compound, space group, system, theory, remark, result
monoclinic hafnium oxide, #14, pair made of an Al atom occupying a Hf lattice site and a Ca atom occupying a Hf lattice site (Al_Hf–Ca_Hf), r²SCAN, the host may rearrange around Al_Hf–Ca_Hf(-1); the host may rearrange around Ca_Hf(0), binding energy of the complex for Al_Hf^{-} + Ca_Hf^{0} ⇌ (Al_Hf-Ca_Hf)^{-} (positive = bound) 1.29 eV
monoclinic zirconia, -, pair made of a C atom occupying an O lattice site and a F interstitial (C_O–F_i), HSE, C_O–F_i can rearrange into a lower defect; F_i can rearrange into a lower defect, binding energy of the complex for Fermi level at the conduction band minimum (positive = bound) -0.15 eV